Li6Cl5Br (space group P2/m)
functional: HSE06@PBE
calculated maximum gap around the Fermi energy: 6.890 eV
calculated occupied-unoccupied gap: 6.890 eV

MnZrO3 (space group R-3)
functional: optB86b-vdW
calculated maximum gap around the Fermi energy: 1.897 eV
calculated occupied-unoccupied gap: 1.897 eV

ordered In0.25Al0.75N (space group Cm), neutral aluminum monovacancy (VAl) (site 1 of 3), supercell of 32 atoms
functional: hybrid DFT (HSE06)
remark: doubtful
calculated maximum gap around the Fermi energy: 0.839 eV

Au3TaS2Te2 (space group Cmm2), under -0.8% of biaxial strain in the (010) plane (on the ordered crystal's own axes)
functional: PBE0
calculated maximum gap around the Fermi energy: 2.416 eV
calculated occupied-unoccupied gap: 2.416 eV

Li2PNO6 (space group R32), zinc-on-lithium substitution (ZnLi), 1-in-8 replacement
functional: AM05
calculated maximum gap around the Fermi energy: 2.488 eV
calculated occupied-unoccupied gap: 0.000 eV

ordered W0.75Mo0.25Se2 (space group P-6m2), neutral selenium monovacancy (VSe) (site 3 of 4), supercell of 36 atoms
functional: GFN1-xTB (tight binding)
calculated maximum gap around the Fermi energy: 0.460 eV
calculated occupied-unoccupied gap: 0.460 eV

K2BiNbO6 (space group Fm-3m), nitrogen-on-oxygen substitution (NO), 1-in-18 replacement
functional: DFT (PBE)
remark: doubtful: the moment doesn't fit the electron count, so bands are partly filled on this k-mesh
calculated maximum gap around the Fermi energy: 0.850 eV
calculated occupied-unoccupied gap: 0.000 eV

NaLiBa2H6 (space group Fm-3m), lead-on-sodium substitution (PbNa), 1-in-4 replacement
functional: revPBE
calculated maximum gap around the Fermi energy: 1.528 eV
calculated occupied-unoccupied gap: 0.000 eV